compound	case	theory	remark	initial-state adsorption energy E_ad (negative for binding) [eV]	reaction energy from separated reactants to separated products [eV]	energy of the adsorbed products relative to the separated reactants [eV]	energy required to desorb the volatile reaction product [eV]
low-quartz SiO2 (0001) surface capped with F at 9.7 atoms per nm²	etch step (*O)SiF3 + H2O(g) → *OH + SiF3(OH)(g) (H2O breaking the last Si-O back bond; once the site has reacted with 1 HF), supercell cross-section 1.44 nm²	RPBE//r2SCAN+rVV10	not checked against measurements	0.01	-0.37	-0.22	-0.15